Crystal & Case & Method & Remark & Segregation energy from layer 9 to layer 6, negative if favorable [eV] \\
\hline
2×1-reconstructed clean Si(001) surface at −1.5% biaxial in-plane strain & neutral Bi atom on Si's site, periodic surface cell, 2.29 nm² & HSE06-D3(BJ)//r2SCAN+rVV10 & r2SCAN+rVV10 missed its lab check; its electronic state is in doubt; may include the trapping of the dopant's carrier; the reference's carrier lies at the surface, so it depends on that one's depth & -0.15 \\